According to rev-vdW-DF2, HF* on Mo(110) has an adsorption zero-point energy difference, adsorbed minus free state of 0.01 eV, a sum of net atomic Bader charges over the adsorbate of -0.13 e, a ΔΦ (after minus before adsorption) at one adsorbate per 1.12 nm² of 0.02 eV and a highest-frequency harmonic mode of the adsorbate of 3126 1/cm.
At the rev-vdW-DF2 level, H2O adsorbed on Ru(10-11) shows an adsorption zero-point energy difference, adsorbed minus free state of 0.07 eV, a sum of net atomic Bader charges over the adsorbate of 0.04 e, a ΔΦ (after minus before adsorption) at one adsorbate per 0.93 nm² of -0.58 eV and a highest-frequency harmonic mode of the adsorbate of 3639 1/cm.
According to rev-vdW-DF2, SiBrCl3(ads) on the mixed Si–Ti termination of C54-TiSi2(131) (unit cell edges a < b < c) has an adsorption zero-point energy difference, adsorbed minus free state of 0 eV, a sum of net atomic Bader charges over the adsorbate of -0.19 e, a ΔΦ (after minus before adsorption) at one adsorbate per 1.11 nm² of -0.40 eV and a highest-frequency harmonic mode of the adsorbate of 588 1/cm.
According to rev-vdW-DF2, CH3Cl* on NiSi(010) (Ni/Si termination, cell with b < a < c) has an adsorption zero-point energy difference, adsorbed minus free state of 0.02 eV, a sum of net atomic Bader charges over the adsorbate of 0.01 e, a ΔΦ (after minus before adsorption) at one adsorbate per 1.16 nm² of -0.66 eV and a highest-frequency harmonic mode of the adsorbate of 3090 1/cm.